Computed values

| crystal | space group | case | theory | remark | p-orbital spin population in the atom's PAW sphere [electrons] |
|---|---|---|---|---|---|
| c-In2O3 | - | H_i–O_i pair, charge 0, spin 1/2, about C1 symmetry, nucleus: O with 4 In at 2.12 to 2.26 Å and 1 O at 2.42 Å, 2.42 Å from the atom with the most spin | HSE06 hybrid DFT | this charge is never the stable one | 0.097 |
| MgO | Fm-3m | vacancy of Mg next to a vacancy of O, charge -1, spin 1/2, about C4v symmetry, nucleus: O with 6 Mg at 2.09 to 2.13 Å, 3.66 Å from the atom with the most spin, mean of 4 alike | HSE06 hybrid DFT | - | 0.012 |
| m-HfO2 | - | Ru_Hf center, charge +2, spin 1, about C1 symmetry, nucleus: O with 1 Ru at 2.03 Å and 3 Hf at 2.22 to 2.35 Å, 2.03 Å from the atom with the most spin | HSE06 hybrid DFT | - | 0.056 |
| α-quartz SiO2 | P3221 | Zr on Si's site next to interstitial H, charge 0, spin 1/2, about C1 symmetry, nucleus: O with 2 Si at 1.61 to 1.62 Å, 3.47 Å from the atom with the most spin | HSE06 hybrid DFT | this charge is never the stable one | 0.008 |